Computed values

1. SrSn₂Br₅Cl in Cm, No. 8: PET-OMAD-S (machine-learned potential) mean atomic volume 32 Å³/atom
2. ZnY3N in Pm-3m: PET-MAD-S 1.6 (machine-learned potential) lowest zone-centre optic mode frequency (negative when imaginary) 76.10 1/cm
3. TaO₂At in Cmcm, No. 63: DFT (PBEsol) (remark: doubtful: it includes the strain energy of another functional's geometry) E_form -2.2 eV/atom
4. Hf2Mo in Cmcm, +2% uniaxial strain along [010]: DFT (r2SCAN) mean atomic volume 20 Å³/atom
5. intermetallic MnPt₅ in P4/mmm, No. 123: DFT (r2SCAN) (remark: not the ground state) density of states N(E) averaged over approximately EF ± 0.2 eV 1.026 states/eV per atom, spin polarization near EF 29.27 %, highest spin magnetic moment among all atomic sites 4.074 Bohr magnetons
6. Sc3LaAl8 in P3m1: r²SCAN-L calculated Eg 0.0 eV
7. Cd₂BeSeTe₂ in P3m1, No. 156: DFT (PBEsol) (remark: doubtful) c-axis component of the lattice thermal conductivity tensor at room temperature 3.479 W m⁻¹ K⁻¹
8. ordered Sc₀.₅Al₀.₅N in P4̄m2, No. 115, at 6 GPa: WC mean atomic volume 12 Å³/atom